Yb₂ZrS₄ (ytterbium zirconium sulfide) in I4/mmm; BEEF-vdW; calculated density: 5.78 g/cm³; Fermi-level density of states: 0.23 per eV per atom
CoPd₁₂B₆ (cobalt palladium boride) in R3̄; r2SCAN; calculated density: 9.55 g/cm³; ΔE vs. competing phases: 169 meV atom⁻¹; cohesive energy of the solid: 4.90 eV atom⁻¹; Fermi-level density of states: 0.29 per eV per atom
MnSnF6 in R-3; PBE; calculated density: 3.66 g/cm³; ΔE vs. competing phases: -20 meV atom⁻¹; cohesive energy of the solid: 4.20 eV atom⁻¹; vs expt.: density = 3.99 g/cm³ (LiSbF6 type, from X-ray cell)
Ba₂BeWO₆ (barium beryllium tungsten oxide) in Fm3̄m; r2SCAN; calculated density: 7.60 g/cm³; cohesive energy of the solid: 6.02 eV atom⁻¹